Simulation summary

| crystal | space group | theory | result |
|---|---|---|---|
| Co13La6Tl | I4/mcm, no. 140 | r²SCAN | La 5d partial density of states at the Fermi level per eV per La atom 0.55; La 4f partial density of states at the Fermi level per eV per La atom 0.064; Co 3d partial density of states at the Fermi level per eV per Co atom 0.59; Tl 6s partial density of states at the Fermi level per eV per Tl atom 0.011; Tl 6p partial density of states at the Fermi level per eV per Tl atom 0.53 |
| Ge2S3SnY6 | C2/m, no. 12 | r²SCAN | Y 4d partial density of states at the Fermi level per eV per Y atom 0.27; Sn 5s partial density of states at the Fermi level per eV per Sn atom 0.001; Sn 5p partial density of states at the Fermi level per eV per Sn atom 0.43; Ge 4s partial density of states at the Fermi level per eV per Ge atom 0.001; Ge 4p partial density of states at the Fermi level per eV per Ge atom 0.23; S 3p partial density of states at the Fermi level per eV per S atom 0.040 |